DFT (r2SCAN) predicts that Na2Sc5AlSn2O2 (I4/mmm) has a magnetization M of 0.0 μB per atom.

hybrid DFT (HSE06) predicts that rhombohedral LuBi3O6 (R-3, #148) has a magnetization M of 0.0 μB per atom.

r²SCAN+rVV10 gives tetragonal TlBa4Ti2Ta3O16 (P4/mmm, #123) a magnetization M of 0.0 μB per atom.

DFT (r2SCAN) gives monoclinic Sc15InHfSi15O56 (C2, #5) a magnetization M of 0.0 μB per atom.

DFT (r2SCAN) predicts that MoFe3B4 (Pmmn) (remark: the magnetic order is undecided) has a magnetization M of 0.0 μB per atom.

r²SCAN+rVV10 gives tetragonal CsAgSn (P4/nmm, #129) a magnetization M of 0.0 μB per atom.

hybrid DFT (HSE06) predicts that monoclinic Lu2Hf2O7 (Cm, #8) has a magnetization M of 0.0 μB per atom.

DFT (r2SCAN) gives hexagonal Sc2TaC2Br (P-6m2, #187) a magnetization M of 0.0 μB per atom.

DFT (r2SCAN) gives orthorhombic IrPd4Pt19Cu8 (Cmmm, #65) a magnetization M of 0.0 μB per atom.

DFT (r2SCAN) predicts that Y2C (P-3m1) has a magnetization M of 0.0 μB per atom.

r²SCAN+rVV10 predicts that Bi8Mo7Se14S12 (P3) has a magnetization M of 0.0 μB per atom.

r²SCAN+rVV10 predicts that trigonal PbMn2O6 (P-31m, #162) has a magnetization M of 0.0 μB per atom.

DFT (r2SCAN) gives triclinic Nb31VGe15B (P1, #1) a magnetization M of 0.0 μB per atom.

r²SCAN+D4 predicts that trigonal GaTiTeSeSCl (P-3m1, #164) has a magnetization M of 0.0 μB per atom.

HSEsol gives SiAs2O5 (Pbcm) a magnetization M of 0.0 μB per atom.

DFT (r2SCAN) gives tetragonal Rb5SnF4 (I-4, #82) a magnetization M of 0.0 μB per atom.

r²SCANh predicts that monoclinic CdGa15As15Po (Cm, #8) has a magnetization M of 0.0 μB per atom.

revTPSS predicts that trigonal La4Ir11 (P-3m1, #164) has a magnetization M of 0.0 μB per atom.

r²SCAN+rVV10 gives orthorhombic Rb3Li3Zn3TeS5 (Imm2, #44) a magnetization M of 0.0 μB per atom.

hybrid DFT (HSE06) predicts that Ba3Sr4Ca2Mg6Cu6P12 (P-3) has a magnetization M of 0.0 μB per atom.

DFT (r2SCAN) gives Rb2Hf6Ti9C12O6 (P-31m) a magnetization M of 0.0 μB per atom.

DFT (r2SCAN) gives Zn23Be2S24 (P1) a magnetization M of 0.0 μB per atom.

DFT (r2SCAN) gives PdHf15O32 (C2) a magnetization M of 0.0 μB per atom.

DFT (r2SCAN) predicts that monoclinic NbB3O7 (Cm, #8) has a magnetization M of 0.0 μB per atom.

DFT (r2SCAN) gives cubic TlBa2NbO6 (Fm-3m, #225) a magnetization M of 0.0 μB per atom.

HSE06+D3 gives tetragonal Ba2ZnGaPO3 (P4/nmm, #129) a magnetization M of 0.0 μB per atom.

DFT (r2SCAN) predicts that orthorhombic Zn(OH)2 (P2_12_12_1, #19) has a magnetization M of 0.0 μB per atom.

DFT (r2SCAN) gives monoclinic Hf2TiNb4C5 (C2/m, #12) a magnetization M of 0.0 μB per atom.

DFT (r2SCAN) predicts that Ce3Y5O13 (R-3) (remark: the magnetic order is undecided) has a magnetization M of 0.0 μB per atom.

r²SCAN+rVV10 gives Laves phase CsBi2 (Fd-3m) a magnetization M of 0.0 μB per atom.

DFT (r2SCAN) predicts that trigonal Zr3InC2Bi (P3m1, #156) has a magnetization M of 0.0 μB per atom.

DFT (r2SCAN) predicts that trigonal ReAu11Bi6Sb12Te6 (P3, #143) has a magnetization M of 0.0 μB per atom.